vdW-DF-cx gives MoP (space group P-6m2) (+2% biaxial strain in the (10-10) plane, other dimensions held) a density of states within about 0.2 eV of the Fermi level of 0.404 states/eV per atom, a mean Fermi velocity of 6.016 10⁵ m/s, an energy relative to the unstrained cell of 19.70 meV/atom and a mean in-plane stress, positive in tension of 10.76 GPa.
optB88-vdW gives a sheet of PdTe2 (remark: doubtful) a mean electron mass of 1.12 electron masses.